Computed values

Compound & System & Functional & Remark & Quadrupole coupling C_Q of ⁶⁷Zn [MHz] & Field-gradient asymmetry η \\
\hline
amorphous InGaZnO$_{4}$ (a-InGaZnO$_{4}$) & Zn atom (bonded to 5 O; to 4 O without the defect; 3.78 Å from the defect) at interstitial H (charge -1; as a hydroxyl; nearest metals Zn at 2.3 Å, Ga at 2.4 Å, Zn at 2.6 Å, Ga at 2.7 Å and Zn at 2.7 Å) & r2SCAN & such values missed their lab check; a learned potential made the glass; the structure isn't a minimum in HSE06; it may ionize in a larger cell; metals trap two of the electrons, and in HSE06 such forms are almost never as stable as charge +1; includes a lasting rearrangement of the glass & -20.7 & 0.82 \\